Simulation summary

With CCSD(T)//ωB97X-D3(BJ), we obtain for the gas-phase dissociative ionization e⁻ + BH3(OMe2) → BH2(OMe2) + H⁺ + 2 e⁻ (remark: not checked against measurements) a thermochemical reaction threshold ΔE(0 K) of 17.95 eV. Calculations on the thermal ALD cycle Ru(tmm)(CO)3 / purge / NH3 / purge for Ru on Ru(10-11) (doses: 10 Pa for 2 s then 100 Pa for 10 s, with 5 s purges, tmm: trimethylenemethane) with a mean-field microkinetic model on optB88-vdW//rev-vdW-DF2 (worse than guessing on published processes) (remark: this model missed its lab check; the model has no sink for the precursor's carbon, so any that stays limits growth; no growth of Ru, with solid C favoured; that may be false, as this functional puts deposition too far uphill) yield a net Ru atom uptake per ALD cycle at 100 °C of 0.00 atoms/nm², a net Ru atom uptake per ALD cycle at 200 °C of 0.00 atoms/nm² and a net Ru atom uptake per ALD cycle at 300 °C of 0.00 atoms/nm². With B2GP-PLYP-D3(BJ)//ωB97X-D3(BJ), we obtain for the gas-phase dissociative electron attachment e⁻ + AlMe2(SiMe3) → AlMe(SiMe3) + CH3⁻ (remark: not checked against measurements) a thermochemical reaction threshold ΔE(0 K) of 3.38 eV. With r2SCAN+rVV10, we obtain for the reaction O-Hf(C5H5)(NMe2)(OH)* + H2O → O-Hf(C5H5)(OH)2* + HNMe2 (co-reactant's ligand exchange; following O-H* + HfCp(NMe2)3 → O-Hf(C5H5)(NMe2)2* + HNMe2 and then O-Hf(C5H5)(NMe2)2* + H2O → O-Hf(C5H5)(NMe2)(OH)* + HNMe2; the grafted Hf is bonded to one O of the surface) on hydroxylated (101) surface of α-cristobalite SiO2, 4.9 OH nm⁻², all single silanols (A = 1.63 nm² per surface cell) a lower bound on the imaginary mode frequency at the first-order saddle point of 128 1/cm. Calculations on the gas-phase dissociation BHMe → BH + CH3 with PBE0-D3(BJ)//ωB97X-D3(BJ) (remark: not checked against measurements) yield an energy required to break the bond at T = 0 K of 3.89 eV. With LAK ΔSCF on r2SCAN geometries, we obtain for an O atom (bonded to 1 Ti at 1.96 Å and 2 Hf at 2.14 to 2.17 Å; 2.8 Å from the defect's centre; 1.9 Å into the monoclinic HfO2(010) from the electrode's outer plane) at an N vacancy (in the electrode's outer plane) in a stack of m-phase HfO2(010) film between TiN(001) contacts with 7.5 added oxygen atoms per square nanometer (remark: atoms' shifts narrowly missed their lab check; one small model of the interface; includes a wider rearrangement of the stack; atoms move off their sites) a defect-induced shift in the O 1s binding energy of the same atom of 0.71 eV. Calculations on the gas-phase ligand exchange Ni(CH2CHCH2)Cp + AlI3 → NiCpI + Al(CH2CHCH2)I2 with PW6B95-D3(BJ)//ωB97X-D3(BJ) (remark: not checked against measurements; spin-contaminated) yield a ΔHTS (298 K, singlet, step 1 of 2, vs. separated reactants) of -35.7 kJ/mol. Calculations on the reaction SiH3CH3(g) → SiH2CH3* + H* (dissociative adsorption) at two neighbouring rebonded atoms at a step's foot (bare Si and bare Si) on bare Si(001)-(2×1) surface with rebonded SB steps (A = 4.73 nm² per surface cell) with rev-vdW-DF2//r2SCAN+rVV10 (remark: not checked against measurements; other bonds change too; the steps were kept buckled, though a level form with spins is lower in some methods) yield an E_ads before reaction (negative = bound) of -0.63 eV. Calculations on Si on Mo's site paired with one Mo vacancy in Mo3Si (Pm-3n) with RPBE (remark: not checked against measurements) yield an E_bind for Mo vacancy and Si on Mo's site (isolated defects minus complex) of 0.14 eV. With GGA-PBEsol, we obtain for tetragonal Lu2Ni2In (P4/mbm) (at the r2SCAN equilibrium geometry) a ρ₀λ product along a (constant mean free path approximation) of 16.6 ×10⁻¹⁶ Ω m², a c-axis ρ₀λ figure of merit in the constant-mean-free-path approximation of 12.4 ×10⁻¹⁶ Ω m² and a ρ×λ figure of merit (constant mean free path, from the isotropic average of the conductivity tensor) of 15.0 ×10⁻¹⁶ Ω m². Calculations on the formation of Mo(CO)3* and N* from MoN(CO)3* on the Mo/N-terminated β-Mo2N(001) slab with harmonic transition-state theory on r2SCAN+rVV10//rev-vdW-DF2 (remark: the same calculation in rev-vdW-DF2 missed its lab check on barriers) yield a 200 °C forward rate constant, log10(k/s⁻¹) of 8.6, a 300 °C forward rate constant, log10(k/s⁻¹) of 9.4, a 400 °C forward rate constant, log10(k/s⁻¹) of 10.0 and a log10 of the reverse reaction rate per site in s⁻¹ at unit coverages and 300 °C of 7.8. With PBE0-D3(BJ), we obtain for the gas-phase reaction In(OMe)3 → In(OMe)2 + OMe (remark: not checked against measurements) a BDE at 298 K of 250.6 kJ/mol and an entropy change of the reaction at 298 K and 1 bar of 163 J/(mol K).